Calculated properties

When FrFeMo2O8 (space group P-3, no. 147) is calculated with r2SCAN+U, the mean spins with what they induce (Fe) is 5 μB.